DFT results

An In atom (bonded to 5 O at 2.04 to 2.35 Å) in a-InGaZnO4 at a low density of 5.24 g/cm³ (defect-free quenched configuration #7) was studied in r²SCAN with semicore states (remark: such values missed their lab check, which had only other elements; a learned potential made the glass), where its C_Q (e²qQ/h) of ¹¹⁵In equals 250 MHz.